Formula; Symmetry; Case; Functional; Remark; Result
ZnPb₂MgS₄; I-4, no. 82; at a pressure of 1 GPa; DFT-PBEsol; -; hole mass (harmonic mean over directions) 0.950 m_e
SnHgAgLiS₃Te; Cm, no. 8; -; DFT (r2SCAN); doubtful; hole mass (harmonic mean over directions) 0.647 m_e
wurtzite boron monophosphide; P6₃mc, no. 186; -; mBEEF; -; hole mass (harmonic mean over directions) 0.355 m_e
ZrBi₂Cu₂O₄SeS; Cmcm, no. 63; -; DFT (r2SCAN); doubtful; hole mass (harmonic mean over directions) 0.800 m_e
KSbI₄; C2/m, no. 12; -; DFT (r2SCAN); -; hole mass (harmonic mean over directions) 0.641 m_e
copper aluminum selenide (CuAlSe₂); P4₂/m, no. 84; -; DFT-PBEsol; -; "hole mass (harmonic mean over directions) 0.795 m_e; shear modulus (Hill average) 6.32 GPa; Young's modulus (Hill average) 16.45 GPa; elastic constant C11 19.90 GPa; elastic constant C12 12.01 GPa"
GaBa₂O₃Br; P4/nmm, no. 129; at a pressure of 3 GPa; DFT (r2SCAN); -; hole mass (harmonic mean over directions) 1.834 m_e
Mg₅HgSe₄Te₂; P3m1, no. 156; -; DFT-PBEsol; -; hole mass (harmonic mean over directions) 0.342 m_e